DFT results

TiCuAl4 (P4/nmm), (100) surface, 4.0 Å film
functional: LDA
density of states within about 0.2 eV of the Fermi level: 0.784 states/eV per atom

(010)-oriented hexagonal TiMoSi₂ surface (P-6m2, #187), film 7.3 angstroms in thickness
functional: LDA
density of states within about 0.2 eV of the Fermi level: 0.801 states/eV per atom

Fe2P-type Pt2Ge (P-62m), (10-10) surface, 5.9 Å film
functional: PBEsol
density of states within about 0.2 eV of the Fermi level: 0.436 states/eV per atom

(100)-oriented monoclinic Cr₃Fe₂ surface (C2/m, #12), film 11.4 angstroms in thickness
functional: LDA
density of states within about 0.2 eV of the Fermi level: 1.386 states/eV per atom
spin polarisation near the Fermi level: 6.32 %
largest spin moment on one atom: 1.229 μB

orthorhombic TiVSi₂ (Immm, #71)
functional: r²SCAN
density of states within about 0.2 eV of the Fermi level: 0.550 states/eV per atom
mean Fermi velocity: 4.628 10⁵ m/s

PtCu2 (P21/m), (010) surface, 6.7 Å film
functional: PBEsol
density of states within about 0.2 eV of the Fermi level: 0.503 states/eV per atom

(110)-oriented B2 ScCd surface, film 14.8 angstroms in thickness
functional: PBE
density of states within about 0.2 eV of the Fermi level: 1.270 states/eV per atom

(001)-oriented tetragonal ZrNi₄As₂ surface (P4₂/mnm, #136), film 9.3 angstroms in thickness
functional: PBEsol
density of states within about 0.2 eV of the Fermi level: 0.820 states/eV per atom